BaLaMn2O6 in P4/mmm, (100) surface, ending in BaLaO2 over Mn2O4
functional: DFT (r2SCAN)
work function: 1.82 eV

Sr₃Ca₃Au₄ in Amm2, (011) surface plane, terminated by Ca over Au and Sr
functional: DFT (r2SCAN)
work function: 2.73 eV